Calculated properties

- HP3-SiS2: DFT-LDA reflectance at 58.4 nm by TDDFT 10.5 %, reflectance at 30.4 nm by TDDFT 0.24 %, depth of absorption at 58.4 nm by TDDFT 19.9 nm, depth of absorption at 30.4 nm by TDDFT 324.8 nm, depth of absorption at 30.4 nm over that at 58.4 nm 16.3
- KSCl5 [C2]: DFT-LDA reflectance at 58.4 nm by TDDFT 6.2 %, reflectance at 30.4 nm by TDDFT 0.38 %, depth of absorption at 58.4 nm by TDDFT 11.1 nm, depth of absorption at 30.4 nm by TDDFT 149.0 nm, depth of absorption at 30.4 nm over that at 58.4 nm 13.4
- MoCrB2 [I4_1md]: DFT-LDA reflectance at 58.4 nm by TDDFT 35.6 %, reflectance at 30.4 nm by TDDFT 1.2 %, depth of absorption at 58.4 nm by TDDFT 6.3 nm, depth of absorption at 30.4 nm by TDDFT 13.2 nm
- WOsSi [Pnma]: r2SCAN meta-GGA reflectance at 58.4 nm by TDDFT 40.4 %, reflectance at 30.4 nm by TDDFT 0.46 %, depth of absorption at 58.4 nm by TDDFT 6.4 nm, depth of absorption at 30.4 nm by TDDFT 19.3 nm